{"compound": "BiInSc4N2", "space_group": "P-6m2", "method": "PBEsol", "lowest ω_opt(Γ) (< 0 if imaginary) [cm⁻¹]": 47.57}
{"compound": "AlTi3", "space_group": "I4/mmm", "method": "HSE06", "density of electronic states g(E) within roughly 0.4 eV on either side of the Fermi level [states/eV per atom]": 0.664}
{"compound": "GaZnRu2Sc4", "space_group": "R-3m", "method": "HSE06", "density of electronic states g(E) within roughly 0.4 eV on either side of the Fermi level [states/eV per atom]": 0.418}
{"compound": "Cd3ZnSe2Te2", "space_group": "Pm", "system": "neutral Te vacancy (next to 2 Cd and 2 Zn), 32-atom cell, from the pure elements", "method": "MACE-MPA-0 (machine-learned potential)", "defect formation energy [eV]": 2.61}
{"compound": "D022 NbAl3", "space_group": "I4/mmm", "system": "Cd substituting for Al (site 2 of 2), 1 in 27", "method": "PBEsol", "density of electronic states g(E) within roughly 0.4 eV on either side of the Fermi level [states/eV per atom]": 0.224}
{"compound": "Pd2GeO6", "space_group": "C2/m", "system": "freestanding sheet, 2 monolayers", "method": "HLE16", "conduction-band effective mass [m0]": 1.47}
{"compound": "AgLiSb2O4", "space_group": "Pm", "method": "SOGGA", "ΔH_f [eV atom⁻¹]": -1.21}
{"compound": "Pd2MnO6", "space_group": "P-31m", "method": "LDA", "remark": "doubtful: it includes the strain energy of another functional's geometry", "ΔH_f [eV atom⁻¹]": -1.07}
{"compound": "LaZrSi", "space_group": "P4/nmm", "system": "(100) surface, 10.6 Å film", "method": "PBEsol", "density of electronic states g(E) within roughly 0.2 eV on either side of the Fermi level [states/eV per atom]": 1.072}
{"compound": "Sc6Sn2N", "space_group": "Fm-3m", "system": "(111) surface, 10.3 Å film", "method": "r²SCAN+D3(BJ)-ATM", "density of electronic states g(E) within roughly 0.2 eV on either side of the Fermi level [states/eV per atom]": 1.183}
{"compound": "Bi2Se3(100) surface", "space_group": "P21/m", "system": "14.4 Å thick film", "method": "HSEsol", "theoretical band-gap energy [eV]": 1.54, "measured": "bulk Bi2Se3 (tetradymite, R-3m): band gap 0.27 eV (298 K)"}
{"compound": "tetragonal WO3", "space_group": "P4/nmm", "method": "PBEsol", "c44 [GPa]": 59.92, "ν (Hill average)": 0.272, "longitudinal acoustic velocity (polycrystalline average) [km s⁻¹]": 6.768, "speed of sound (shear waves, polycrystal) [km s⁻¹]": 3.788, "Debye temperature Θ_D from the average sound velocity [K]": 521.6, "measured": "WO3 (phase not stated): Debye temperature 380 K (1 to 55 K, calorimetric, heat capacity)"}
{"compound": "Ni4Pt5Co(110) surface", "space_group": "P4/mmm", "system": "7.6 Å thick film", "method": "SevenNet-0 (machine-learned potential)", "γ_surf [J m⁻²]": 2.04}
{"compound": "NiPdCo2(11-20) surface", "space_group": "P-6m2", "system": "6.4 Å thick film", "method": "r2SCAN", "WF [eV]": 4.44}
{"compound": "In3Zn6Y2LaMg3", "space_group": "C2", "method": "r2SCAN", "volumetric mass density [g/cc]": 5.824, "average nearest-neighbor distance ⟨d_NN⟩ [Å]": 2.685, "unit-cell edge length a [Å]": 6.099, "b [Å]": 18.44, "cell length c [Å]": 6.463, "∠(a, c) of the conventional cell [deg]": 117.9}
{"compound": "SnGa2ZnSr", "space_group": "Imm2", "method": "r²SCAN+SOC", "ΔH_f [eV atom⁻¹]": -0.40}
{"compound": "CsC2N5(001) surface", "space_group": "C2/c", "system": "9.0 Å thick film", "method": "HSE12", "IP [eV]": 7.53}
{"compound": "Al2GaBAs4", "space_group": "Pmm2", "system": "Ge_Ga center, 1 in every 4 substituted", "method": "OFR2", "remark": "doubtful: it includes the strain energy of another functional's geometry", "substitutional energy [eV]": 1.43}
{"compound": "Rh3In", "space_group": "Pmmn", "system": "(100) surface, 9.0 Å film", "method": "rMS-RPBEl", "WF [eV]": 4.59}
{"compound": "Y2S2Se", "space_group": "Immm", "method": "MVS", "theoretical direct gap E_g,dir [eV]": 2.918}
{"compound": "CdSe", "space_group": "Fm-3m", "system": "Co substituting for Cd, 1 in 16", "method": "PBEsol", "density of electronic states g(E) within roughly 0.4 eV on either side of the Fermi level [states/eV per atom]": 0.167}
{"compound": "CuCa4", "space_group": "P-1", "method": "r2SCAN", "density of electronic states g(E) within roughly 0.4 eV on either side of the Fermi level [states/eV per atom]": 0.897}
{"compound": "HgCd5S3Se3", "space_group": "Cm", "system": "neutral Hg_Cd center (site 2 of 5), 36-atom host supercell, chemical potentials taken from the elemental phases", "method": "r²SCAN+SOC", "remark": "doubtful: it includes the strain energy of another functional's geometry", "defect formation energy [eV]": 1.12}
{"compound": "Mg3Au", "space_group": "P31m", "system": "Ni substituting for Au, 1 in 18", "method": "HISS", "density of electronic states g(E) within roughly 0.4 eV on either side of the Fermi level [states/eV per atom]": 0.243}